1. LaAlTa2O8 (Imm2): PET-OMat-S (machine-learned potential) K$_0$ 145 GPa
2. AlB$_5$P$_5$As (Pm), [010] axis strained uniaxially by -1%: DFT (r2SCAN) d$_{max}$ from P to its first coordination shell 2.263 Å, average lateral strain 0.141 %
3. Cu$_3$Ag$_3$Al$_2$ (P-62m): DFT-PBEsol (remark: without LO-TO splitting) top zone-centre optical mode 312 cm-1
4. Ca$_3$As$_2$P (P-62m): hybrid DFT (HSE06) computed band-gap energy 0.5 eV